DFT results

We ran scalar-relativistic ωB97M-V on an isolated system of one neutral carbon atom and one neutral rhenium atom (lowest electronic state found, relative to the separated-atom limit) (remark: not checked against measurements; lacks spin-orbit coupling, which matters here) and found that its interaction energy at a separation of 1.4 Å is -2.067 eV and its interaction energy at a separation of 1.5 Å is -4.061 eV.
We ran ωB97M-V//ωB97X-D3(BJ) on the gas-phase dissociative electron attachment e⁻ + Mo(allyl) → Mo⁻ + allyl (remark: not checked against measurements) and found that its 0 K thermochemical limit for the reaction is 1.15 eV.
We ran r2SCAN+rVV10 on the F-capped α-cristobalite SiO$_2$ (101) facet (4.9 F per nm² before adsorption) loaded with 1.2 adsorbed HF per nm² (1.63 nm² slab cell) (remark: a rebuilt layer, which a real surface needn't reach) and found that its Bader charge state (average net charge) of newly added H attached to 1 O is 0.59 e and its d_H-O (avg.), added H bound to 1 O is 0.960 Å.
When wurtzite Al$_{0.67}$Sc$_{0.33}$N alloyed with Si at 2.08% of the metal sites and C at 2.08% of the non-metal sites (σ = 0, single SQS configuration, Al$_{31}$Sc$_{16}$SiCN$_{47}$) is calculated with DFT-HSE06, the longitudinal sound velocity v$_{33}$^D is 8.84 km s⁻¹.
We ran PBEsol on HSE06 geometries on the vacancy-nitrogen pair (V$_\text{Si}$–N$_\text{C}$) in 4H-carborundum (4H polytype, charge 0, spin 3/2, on the hexagonal site of C and the quasi-cubic site of Si, about Cs symmetry, nucleus: Si with 4 C at 1.85 to 1.89 Å, 1.85 Å from the atom with the most spin, mean of 4 alike) (remark: a state with opposed spins is lower; not HSE06's ground state) and found that its integrated spin magnetization in the atom's Voronoi volume is 0.017 electrons.
When As on Se's site in free-standing monolayer 2H-WSe2 is calculated with DFT-HSE06 (remark: depends on the cell's size; not checked against measurements), the E$_{form}$ of the neutral defect relative to elemental solid As and solid Se is 1.84 eV.
When the reaction cyclo[C(CHCH3)CHCHCHCH]* → cyclo[C(CH)CHCHCHCH]* + CH3* on Ni-terminated δ-Ni2Si(100) (axes b < a < c) is calculated with harmonic transition-state theory on rev-vdW-DF2 (remark: this method missed its lab check on barriers), the base-10 logarithm of the forward reaction rate constant in s⁻¹ at 200 °C is -2.9, the base-10 logarithm of the forward reaction rate constant in s⁻¹ at 300 °C is -0.1, the base-10 logarithm of the forward reaction rate constant in s⁻¹ at 400 °C is 1.9, the log10 of the site-normalized backward rate constant in s⁻¹ at unit coverages, 300 °C is 6.1 and the log10 of the reaction probability per incident gas molecule at 300 °C is 0.0.
When the reaction Ir(Me-amd)(CO)* → Ir(CO)* + Me-amd* on Si-terminated IrSi(011) (axes b < a < c) (Me-amd: N,N'-dimethylacetamidinate) is calculated with r2SCAN+rVV10//rev-vdW-DF2 (remark: the same calculation in rev-vdW-DF2 missed its lab check), the forward barrier E$_a$,fwd, referenced to the adsorbed reactant is 0.63 eV.
When dissociation of adsorbed WI$_3$ into WI$_2$* and I* on Si-terminated t-WSi$_2$(112) (tetragonal) is calculated with r2SCAN+rVV10//rev-vdW-DF2 (remark: the same calculation in rev-vdW-DF2 missed its lab check), the forward barrier E$_a$,fwd, referenced to the adsorbed reactant is 0.03 eV.
We ran DFT-r2SCAN on Sn-substituted wurtzite ZnO (cation-site fraction 4.17%) with compensating cation vacancies (cation-site fraction 4.17%) (σ = 0, single SQS configuration, Zn$_{44}$Sn$_2$O$_{48}$) (remark: not checked against measurements) and found that its longitudinal sound velocity v$_{33}$^D is 5.86 km s⁻¹.
We ran DFT-r2SCAN on a Ga atom (bonded to 5 O at 1.90 to 2.03 Å) in amorphous Ga-Zn oxide (Ga:Zn = 1:1) (defect-free, quenched sample 1) (remark: such values missed their lab check; a learned potential made the glass) and found that its ⁷¹Ga quadrupole coupling constant (C_Q) is 7.0 MHz and its quadrupole asymmetry parameter η is 0.46.
We ran a collision-limit estimate on PBE0-D3(BJ) on the gas-phase reaction RhI → Rh + I (remark: not checked against measurements; spin-orbit coupling is treated only roughly; a ground state's spin is unsure) and found that its log10(k∞,max/s⁻¹) at 200 °C is -17.0, its log10(k∞,max/s⁻¹) at 300 °C is -11.5 and its log10(k∞,max/s⁻¹) at 400 °C is -7.6.